Simulation summary

[optB88-vdW] SnGe5C2 [P3m1]: D(E) averaged from about 0.2 eV below to about 0.2 eV above E_F = 0.395 states/eV per atom
[PBEsol] Al3P2As [I-4m2, no. 119]: bulk elastic modulus = 82 GPa
[GFN1-xTB (tight binding)] WMoS3Se [P3m1], -3% uniaxial strain along [0001] (remark: doubtful: it relaxed to a cell whose proportions differ from the given one's by over 8%): V/N = 17.3 A^3/atom
[PBEsol] HfTiN2O [Cm, no. 8] (remark: doubtful): conduction-band effective mass = 1.49 mₑ